{"formula": "CuAg7", "sg": "R-3m, rhombohedral", "case": "under biaxial strain of -3% in the (0001) plane", "xc": "PBEsol", "remark": "doubtful", "strain energy Es [meV/atom]": 21.43}
{"formula": "AlCu4", "sg": "P213, cubic", "case": "under biaxial strain of +3% in the (001) plane", "xc": "PBEsol", "remark": "doubtful", "strain energy Es [meV/atom]": 9.908}